Within DFT (r2SCAN), an O vacancy with added S near the interface of amorphous SiO2 on amorphous InGaZnO4 (6.4 Å into the amorphous InGaZnO4 from interface 1) (remark: one site in one model; one charge is only metastable; the glass itself may hold the carrier; includes a wider rearrangement of the stack; an unsure charge correction; the same calculation in HSE06 missed its lab check) is found to have a transition level above valence band of amorphous InGaZnO4 (+4/+3) of 2.02 eV.
Within hybrid DFT (HSE06), N_O + F near the interface of amorphous Al2O3 on amorphous InGaZnO4 (2.5 Å into the amorphous InGaZnO4 from interface 1) (remark: one site in one model; the glass itself may hold the carrier; includes a wider rearrangement of the stack; an unsure charge correction; this method missed its lab check) is found to have a transition level above valence band of amorphous InGaZnO4 (+4/-2) of 2.16 eV.
substitutional C on an O site near the amorphous HfO2/amorphous InGaZnO4 interface (0.9 Å into the amorphous InGaZnO4 from interface 1) was studied in HISS (remark: one site in one model; a metastable level in HSE06; the glass itself may hold the carrier; the same calculation in HSE06 missed its lab check), where its transition level above valence band of amorphous InGaZnO4 (-1/-2) equals 3.41 eV.